First-principles data

r²SCAN+D4 run on Ag₂O₂Sr (No. 141) finished: static relative permittivity = 22.2
HSE06 run on Be₂SSe (No. 122), pressurized to 16 GPa finished: theoretical band gap = 3.37 eV
PBEsol run on Al₄Nb₄VW₃ (No. 10) finished: volume per atom = 16.0 A^3/atom
LDA run on Cu₃Si (No. 194) finished: volume per atom = 11.3 A^3/atom
PET-MAD-S 1.6 (machine-learned potential) run on AgInZr₂ (No. 123) finished: elastic stiffness c44 = 64.86 GPa, ν (Hill average) = 0.336, polycrystalline P-wave velocity = 4.166 km/s, transverse wave speed c_T in a polycrystalline solid = 2.069 km/s, Debye temperature from elastic constants = 251.4 K
GAM run on BeCd3Te4 (I-42m) finished: volume per atom = 34.2 A^3/atom
PET-OMat-S+D3(BJ) (machine-learned potential) run on 3R-S₂W, +1.5% (0001) biaxial strain finished: E_strained − E_unstrained = 6.283 meV per atom, direction-averaged in-plane stress σ_ip (positive for tension) = 3.814 GPa
PBEsol run on SnPbAuCl7 (P1) (remark: doubtful) finished: harmonic average of the effective mass of holes over crystal directions = 1.982 m0